DFT results

derived from the RPA on the volume (on r2SCAN's orbitals) gives HfLa2O5 (space group C2/c, no. 15) a density calculated in the random-phase approximation of 7.92 g/cm^3.